Calculated properties

Compound  Space group  System  Theory  Remark  Result
CsRbK2Cl4  P2/m  neutral Cl vacancy (next to 1 Cs, 3 K and 2 Rb), 32-atom cell  PBEsol  -  total spin magnetic moment of the cell 1 μB; maximum spin magnetic moment on a single atom 0.026 μB
NiTaO₄  I4₁md  neutral V_O (next to 2 Ni and 1 Ta), supercell size: 36 atoms  PBEsol  doubtful: the moment doesn't fit the electron count, so bands are partly filled on this k-mesh  total spin magnetic moment of the cell 7.278 μB; maximum spin magnetic moment on a single atom 1.148 μB
RbGeSbBr₆  P312  neutral Liᵢ, supercell size: 27 atoms  WC  -  total spin magnetic moment of the cell 1 μB
K₂Li₂ZrTe₄  C222  Nb_Zr, 1 of 4 replaced  r2SCAN+D3(BJ)  -  total spin magnetic moment of the cell 1 μB; maximum spin magnetic moment on a single atom 0.729 μB
KNiIrCl₆  P312  neutral Kᵢ, supercell size: 27 atoms  optB88-vdW  -  total spin magnetic moment of the cell 5 μB; maximum spin magnetic moment on a single atom 1.315 μB
Pt7Cu  Fm-3m  Ni substituting for Cu, 1 in 4  HSE06  doubtful  total spin magnetic moment of the cell 13.63 μB
CdZnGeO₄  Cm  N_O (site 4 of 8), N doping level: 12.5%  r²SCAN  -  total spin magnetic moment of the cell 1 μB; maximum spin magnetic moment on a single atom 0.567 μB
NaYPO₄F  C2/m  Ca_Y, 1 of 4 replaced  r2SCAN+D3(BJ)  -  total spin magnetic moment of the cell 1 μB; maximum spin magnetic moment on a single atom 0.104 μB
Pb₃SSeTe  P3m1  Bi_Se (site 2 of 2), 1 of 6 replaced  LDA  doubtful  total spin magnetic moment of the cell 0.246 μB; maximum spin magnetic moment on a single atom 0.060 μB
NaGaAs  C2/m  neutral Ga_As, supercell size: 36 atoms  r²SCAN  doubtful  total spin magnetic moment of the cell 0.334 μB; maximum spin magnetic moment on a single atom 0.044 μB
Ca₃V₂O₈  C2/m  Au_V, 1 of 8 replaced  PBEsol  -  total spin magnetic moment of the cell 2 μB; maximum spin magnetic moment on a single atom 0.426 μB
Li₂PtH₆  Fm3̄m  Fe_Pt, 1 of 8 replaced  r2SCAN+SOC  -  total spin magnetic moment of the cell 1.999 μB; maximum spin magnetic moment on a single atom 2.139 μB; largest orbital moment magnitude on any atom 0.710 μB
RbSn₂Cl₅  I4/mcm  Ga_Sn, Ga doping level: 25%  mBEEF  -  total spin magnetic moment of the cell 0.999 μB; maximum spin magnetic moment on a single atom 0.417 μB
TlSnCl₃  R3c  neutral V_Tl, supercell size: 30 atoms  HSE06  doubtful  total spin magnetic moment of the cell 0.500 μB; maximum spin magnetic moment on a single atom 0.146 μB
wadsleyite (Mg₂SiO₄)  Imma  In_Si, 1 of 4 replaced  TASK  -  total spin magnetic moment of the cell 1 μB; maximum spin magnetic moment on a single atom 0.600 μB
K₃PdH₅  P4/mbm  neutral V_H (1-fold site), supercell size: 36 atoms  LDA  -  total spin magnetic moment of the cell 1 μB; maximum spin magnetic moment on a single atom 0.299 μB
ordered Sn₀.₂₅Ge₀.₇₅O₂  C2/m  Fe_Ge (site 2 of 2), 1 of 9 replaced  r²SCAN  -  total spin magnetic moment of the cell 4 μB; maximum spin magnetic moment on a single atom 3.255 μB
MgCd₂HgS₄  I4̄2m  As_S, 1 of 16 replaced  PBEsol  doubtful  total spin magnetic moment of the cell 0.333 μB; maximum spin magnetic moment on a single atom 0.097 μB
Rb₂CuF₅  P4/mmm  neutral V_Rb, supercell size: 32 atoms  PBEsol  doubtful  total spin magnetic moment of the cell 0.049 μB; maximum spin magnetic moment on a single atom 0.732 μB
Mg₃Nb₆O₁₁  P3̄m1  Pb_Nb, 1 of 12 replaced  GAM  doubtful: the moment doesn't fit the electron count, so bands are partly filled on this k-mesh  total spin magnetic moment of the cell 0.677 μB; maximum spin magnetic moment on a single atom 0.096 μB
Rb2KTlBr4  P2/m  neutral Rb vacancy (site 2 of 2), 32-atom cell  r2SCAN+rVV10  -  total spin magnetic moment of the cell 0.943 μB; maximum spin magnetic moment on a single atom 0.064 μB
CsF₂  I4/mmm  neutral Csᵢ, supercell size: 30 atoms  LDA  doubtful: the run may have ended in a false, metastable or unconverged electronic or spin state  total spin magnetic moment of the cell 0.000 μB; maximum spin magnetic moment on a single atom 0.000 μB
CaWO4  I41/a  Sb substituting for W, 25% Sb  LAK  -  total spin magnetic moment of the cell 1 μB; maximum spin magnetic moment on a single atom 0.224 μB
FrPbF3  R3c  neutral Fr vacancy, 30-atom cell  SCAN0  doubtful  total spin magnetic moment of the cell 0.500 μB; maximum spin magnetic moment on a single atom 0.098 μB
RbEuS₂O₈  C2/c  neutral V_S, supercell size: 48 atoms  PBEsol  -  total spin magnetic moment of the cell 24 μB; maximum spin magnetic moment on a single atom 6.188 μB
SrNi2F6  P-31m  Pt substituting for Ni, 1 in 6  PBEsol  doubtful: the cell isn't fully relaxed  total spin magnetic moment of the cell 8 μB; maximum spin magnetic moment on a single atom 1.676 μB
BaCu₃O₄  Cmmm  Li_Cu (site 1 of 2), Li doping level: 8.33%  r²SCAN  -  total spin magnetic moment of the cell 4 μB; maximum spin magnetic moment on a single atom 0.538 μB
La₂MoO₆  I4₁/acd  Ge_Mo, 1 of 4 replaced  r2SCAN+rVV10  -  total spin magnetic moment of the cell 2 μB; maximum spin magnetic moment on a single atom 0.326 μB
Nb₂O₅  P1̄  Sn_Nb, 1 of 8 replaced  LDA  -  total spin magnetic moment of the cell 1 μB; maximum spin magnetic moment on a single atom 0.641 μB
chalcopyrite CuBSe2  I-42d  Cl substituting for Se, 1 in 16  rMS-RPBEl  doubtful  total spin magnetic moment of the cell 0.333 μB; maximum spin magnetic moment on a single atom 0.051 μB
α-V₂O₅  -  P_O (1-fold site), 1 of 20 replaced  PBEsol  -  total spin magnetic moment of the cell 5 μB; maximum spin magnetic moment on a single atom 0.881 μB
ScHfTaO₆  P4₂nm  neutral V_Ta, supercell size: 36 atoms  PBEsol  -  total spin magnetic moment of the cell 5 μB; maximum spin magnetic moment on a single atom 0.941 μB